Computed values

According to r²SCAN+rVV10, the etch step NF3(g) → 2 F (each on 1 Ti) + NF (on 1 O), with the surface's Ti-O and Ti-O parted (NF3 breaking its N-F bond) on bare anatase TiO2(001) surface (lateral cell area of 1.28 nm²) (remark: the surface is metastable, as it has a lower form) has a F-N separation at the saddle point (bond broken in the reaction) of 1.63 angstrom and a lower bound on ν‡, the imaginary frequency at the saddle point of 240 cm-1.